crystal & symmetry & system & functional & remark & result \\
\hline
ScCuSe$_2$(11-20) & P3m1 & 7.8 Å film & HISS & - & calculated electronic band gap 2.72 eV \\
Ba$_4$PoI$_4$(001) & C2/m & 10.4 Å film & DFT-PBEsol & - & vacuum work function 2.55 eV \\
ordered GeS$_{0.5}$Se$_{0.25}$Te$_{0.25}$ & R3m & neutral germanium antisite on the sulfur site (GeS) (site 1 of 2), 32-atom cell, from the pure elements & DFT-PBEsol & doubtful: it relaxed to a cell whose proportions differ from the given one's by over 8% & E$_{form}$ 1.47 eV \\
YSc$_2$CuAl$_3$Ge$_2$(010) & Amm2 & 11.8 Å film & DFT-PBEsol & - & calculated electronic band gap 0.00 eV \\